alpha-AlNaO2, +1.2% (0001) biaxial strain / PBE / static dielectric constant 9.3
ilmenite-type LiNbO3, +2.4% (0001) biaxial strain, out-of-plane dimension fixed / PBEsol / calculated band gap 3.91 eV; vs lab value: unstrained LiNbO3 (R3c): band gap 4.0 eV (approximate)